Simulation summary

Within LDA, the (100) surface of FeB-type titanium monosilicide (thickness t = 6.5 Å) (remark: doubtful) is found to have a work function of 3.2 eV.